pristine Ta(110), C atom (in C2H6Ga; bonded to 3 H and Ga, and to Ta of the surface) of the adsorbed product of the step GaMe3 → GaMe2* + Me*, adsorbed at a surface density of 0.81 × 10¹⁴ per cm² by PBEsol ΔSCF on r2SCAN+rVV10 geometries (remark: its lab check passed, but had no case like this; the product may have lower forms) → EB(C 1s) (EF = 0, calibrated to one experimental line) 283.73 eV
the reaction 2 Co(tmeda)Cl2(g) + 13 AlH3(N(CH3)3)(g) → Co2Al9(s) + 4 AlCl(g) + 13 N(CH3)3(g) + 4 C2H4(g) + 4 HCN(g) + 51/2 H2(g), tmeda: tetramethylethylenediamine by r2SCAN+rVV10//rev-vdW-DF2 (remark: this method missed its lab check, putting depositions too far uphill) → reaction energy without zero-point or thermal corrections 15.17 eV, ΔrG at 200 °C, pi = 1 bar for every gas -10.22 eV, ΔrG at 300 °C, pi = 1 bar for every gas -14.86 eV, ΔrG at 400 °C, pi = 1 bar for every gas -19.54 eV
baddeleyite (ZrO₂), substitutional fluorine impurity at the oxygen site next to fluorine at an interstitial site (F_O–Fᵢ), charge -1, spin 1/2, on the O site with 3 Zr at a mean 2.09 Å, about C1 symmetry, nucleus: O with 4 Zr at 2.13 to 2.30 Å, 2.3 Å from the atom with the most spin by r2SCAN on HSE06 geometries (remark: in a test radical the isotropic part was over 25% off the all-electron value) → ¹⁷O isotropic hyperfine coupling constant -4.33 MHz, ¹⁷O anisotropic hfi parameter (A∥ − a)/2 -3.14 MHz
HF-mediated Si–N bond scission in the SiBN model cluster SiF₃-NHBH₂ in water, associative attack at 1 molar etchant, with 3 more water molecules included explicitly by LC-ωPBE-D3(BJ)/SMD//B3LYP-D4 (remark: this method missed its lab check; ωB97M-V's Si-N barriers are far below those from measured etch rates) → Gibbs free energy barrier at 25 °C (largest rise from the reactants or any preceding minimum) 40.6 kJ mol⁻¹, log10 k (Eyring, per bond, k in s⁻¹, 25 °C, 1 M etchant) 5.7
AlN (space group P6₃mc), phosphorus on the nitrogen sublattice at a threading mixed dislocation with b = 1/3⟨11-23⟩, Burgers vector b = 1/3⟨11-23⟩, ξ ∥ [0001], glide plane (1-100), most stable core structure found, defect spacing of 10.0 Å along the dislocation line by DFT-r2SCAN (remark: this method missed its lab check in Si; may not be converged with the cell's size) → binding energy to the dislocation (positive = attractive) at a Fermi level 0.9 eV above the VBM 4.93 eV, binding energy to the dislocation (positive = attractive) at a Fermi level 3.58 eV above the VBM 4.45 eV
Ce-doped zinc-blende ZnO (4.17% of cation sites) with 4.17% compensating cation vacancies, stress-free, Zn₄₄Ce₂O₄₈ SQS supercell, one configuration by DFT (LDA) (remark: not checked against measurements) → energy relative to the wurtzite-type (B4) structure 15.8 meV per formula unit
gaseous CH2NMe2, name: dimethylaminomethyl radical by binary-encounter-Bethe (BEB) theory on G0W0 levels//ωB97X-D3(BJ) (remark: this method missed its lab check) → total electron ionization (EI) cross-section maximum 11.5 Å²
amorphous In-Ga-Zn oxide (In:Ga:Zn = 1:2:1), Ga atom (bonded to 4 O at 1.82 to 1.89 Å) (the 3rd highest in coupling of 3 such), defect-free, quenched sample 6 by HSE06 on r2SCAN geometries (remark: such values missed their lab check; a learned potential made the glass) → ⁷¹Ga quadrupole coupling constant (C_Q) -16.0 MHz
SiC (space group F-43m), under a constant hydrostatic tension of 2 GPa, in tension along [100], other stresses relaxed, stress and strain counted from the hydrostatic state by DFT-r2SCAN → d(Si–C) of the most stretched bond at tensile strain ε = 0% 1.891 angstrom, d(Si–C) of the most stretched bond at tensile strain ε = 1% 1.895 angstrom, d(Si–C) of the most stretched bond at tensile strain ε = 2.5% 1.900 angstrom, d(Si–C) of the most stretched bond at tensile strain ε = 5% 1.911 angstrom, d(Si–C) of the most stretched bond at tensile strain ε = 7.5% 1.923 angstrom, d(Si–C) of the most stretched bond at tensile strain ε = 10% 1.936 angstrom
RuAl (space group Pm-3m), calcium diffusion by exchange with a vacancy, Al-site substitutional–vacancy pair, vacancy also on the Al site by DFT-r2SCAN (remark: this method missed its lab check; an upper bound; the vacancy wasn't relaxed in its final electronic state) → extrinsic diffusion activation energy (fixed vacancy concentration) 3.09 eV
one Cl atom on suspended single-layer hexagonal BN containing a one-ring (six-atom) vacancy with 6 edge atoms each passivated by a single H by HSE06-D3(BJ) on r2SCAN+rVV10 geometries (remark: r2SCAN+rVV10 missed the one such barrier measured; partly strain, at r2SCAN+rVV10's lattice constant) → Ea for sheet penetration from the landing site 0.72 eV, ΔE from the free atom to the saddle point for through-sheet diffusion 0.21 eV, saddle-point energy for passage through the sheet, referenced to ½ Cl₂ 1.52 eV, saddle-point energy for passage through the sheet, relative to the pristine-sheet adatom 0.71 eV
amorphous ternary oxide containing indium and zinc in a mole ratio of 1 to 5, Zn atom (bonded to 5 O; to 4 O without the defect; 3.83 Å from the defect) at an O vacancy (charge +2; the missing O was bonded to 2 In and 2 Zn; nearest metals Zn at 2.3 Å, Zn at 2.4 Å, In at 2.4 Å, In at 2.7 Å and Zn at 2.9 Å) by LAK on r2SCAN geometries (remark: such values missed their lab check; a learned potential made the glass) → ⁶⁷Zn NQCC (C_Q) 22.1 MHz